First-principles data

interstitial Na atom in organosilicate glass (SiCOH) with a single methyl group per Si, Fermi level at mid-gap; PBEsol on r2SCAN geometries (remark: not checked against measurements; the glass is a bond-switching model); energetically favored charge state: 1 e
Ru interstitial in a-AlN, Fermi level at mid-gap; r2SCAN+rVV10 on r2SCAN geometries (remark: not checked against measurements; a learned potential made the glass); energetically favored charge state: 0.00 e
Li interstitial in a-SnO2, Fermi level at mid-gap; HSE06 on r2SCAN geometries (remark: not checked against measurements; a learned potential made the glass); energetically favored charge state: 1 e
La interstitial in a-Al2SiO5, Fermi level at mid-gap; r2SCAN+rVV10 on r2SCAN geometries (remark: not checked against measurements; a learned potential made the glass); energetically favored charge state: 3 e